According to HISS, vacant O site near the boundary between non-crystalline SiO2 and non-crystalline InGaZnO4 (model 2) (site with 1 Si and 2 Zn neighbors in amorphous SiO2, 0.5 Å away from interface 2, electron chemical potential at the a-InGaZnO4 VBM, with respect to O2 molecules) (remark: one site in one model; includes a wider rearrangement of the stack; not converged with the cell's size; not checked against measurements) has a formation energy of the defect with charge q = +2 of -1.28 eV. According to r2SCAN, a Ga atom (neighbours O at 1.84, 1.85, 1.86 and 1.89 Å; nearest metal Ga at 3.28 Å; 3.02 Å from the defect) at interstitial H (charge 0; as unbonded H; nearest metals Ga at 2.2 Å, Ga at 2.9 Å, Ga at 3.0 Å, Ga at 3.1 Å and Ga at 3.1 Å) in amorphous oxide of In and Ga in the atomic ratio 1:5 (remark: a learned potential made the glass; this method's Ga and In couplings were 30 to 70% too small in two measured radicals; the isotropic part lacks core polarization; this form is never the stable one in HSE06) has an isotropic component of the ⁶⁹Ga hyperfine coupling tensor of -12.0 MHz, a principal ⁶⁹Ga hyperfine coupling constant of smallest magnitude of -11.4 MHz, an intermediate-magnitude ⁶⁹Ga A-tensor principal component of -12.2 MHz and a ⁶⁹Ga hyperfine principal value (largest in magnitude) of -12.2 MHz. At the PBEsol level, Heusler InPd2Lu (after r2SCAN structural relaxation) shows a ρ₀λ product (constant mean free path approximation) of 10.1 ×10⁻¹⁶ Ω m². According to ωB97M-V//ωB97X-D3(BJ), the gas-phase dissociation IrI(CO) → IrI + CO (remark: not checked against measurements; a ground state's spin is unsure) has a BDE at 0 K of 2.24 eV. According to PBEsol, a 5-atom Pt cluster on monolayer MoS2 (lowest form found, unreacted with the surface) (remark: the same calculation in r2SCAN+rVV10 missed its lab check; the program warned about an electronic state) has an Eb/n relative to isolated gas-phase atoms (positive = bound) of 4.39 eV. At the r2SCAN + a Boltzmann size-effect model level, CaAg [Cmcm] ((101) top surface, current along [10-1], single crystal with fully diffuse surfaces) (remark: not checked against measurements; its bulk resistivity comes from a calculation that missed its lab check) shows a thin-film resistivity at 295 K and 5 nm thickness of 30.7 uOhm cm, a thin-film resistivity at 295 K and 10 nm thickness of 21.1 uOhm cm and a thin-film resistivity at 295 K and 20 nm thickness of 15.8 uOhm cm. At the PBEsol + Boltzmann transport with a constant relaxation time level, hexagonal GaSrGe [P6_3/mmc] (after r2SCAN structural relaxation) (remark: the same calculation in r2SCAN missed its lab check on Hall coefficients for a constant mean free path; the mean Hall coefficient's sign depends on the scattering that is assumed) shows an ordinary Hall coefficient R0 at 295 K in a weak field parallel to a (negative for electron-like carriers) of -2.00 ×10⁻¹⁰ m³/C, a RH (ordinary, B → 0, B ∥ c, T = 295 K, negative if electron-like) of -13.5 ×10⁻¹⁰ m³/C and an ordinary Hall effect (OHE) coefficient averaged over orientations at 295 K (weak field, negative for electrons) of -5.84 ×10⁻¹⁰ m³/C. According to RPBE//rev-vdW-DF2, H2 adsorbed on the Mo (110) facet (remark: the same calculation in rev-vdW-DF2 missed its lab check) has an adsorbate binding energy (negative = attractive) of -0.21 eV.